First-principles data

| Crystal | Symmetry | Case | Functional | Remark | Ionization energy [eV] |
|---|---|---|---|---|---|
| HfSn2S6 | P-31m | two-dimensional structure, N = 3 layers | OFR2 | - | 6.7 |
| Fr2Se | - | (110) slab, ca. 15 Å thick | TM | - | 3.0 |
| NbOBr2 | - | V substituting for Nb in a sheet, 1 in 8 | DFT (LDA) | - | 5.6 |
| Sn2HfF8 | - | neutral Sn vacancy in a sheet, 33-atom cell | DFT (r2SCAN) | - | 7.4 |
| Ga2AlN2P(100) surface | Imm2 | 8.5 Å slab | DFT-PBEsol | - | 5.5 |
| trigonal dilithium hexafluorozirconate(10-11) surface | - | 12.6 Å slab | r2SCAN+SOC | - | 10.3 |
| AuCoF6 | P-1 | two-dimensional structure, number of layers: 1 | PBEsol+SOC | - | 8.0 |
| CsZnAs(010) surface | C2/m | 10.4 Å slab | hybrid DFT (HSE06) | - | 3.6 |
| Sr2OsH6(110) surface | Fm-3m | 10.7 Å slab | r2SCAN+SOC | - | 3.6 |
| SrCa2O3 | P-3m1 | (10-10) surface, 6.0 Å film | DFT (LDA) | - | 1.6 |
| NaCoF3 | Pnma | (100) surface, 11.2 Å film | DFT (r2SCAN) | not the ground state | 5.4 |
| YbAl2Si2(11-20) surface | P-3m1 | 4.1 Å slab | DFT-PBEsol | - | 4.1 |